Calculated properties

## Fe2Pt3Cu2 (space group C2/m)
HSE06 results
formation energy: -0.27 eV/atom

## trigonal W2CoPt2Si4 (space group P3m1, #156)
RPA@r²SCAN results
formation energy: 0.10 eV/atom